Calculated properties

When InY2N in No. 194 is calculated with r2SCAN, the enthalpy of formation is -1.20 eV atom⁻¹.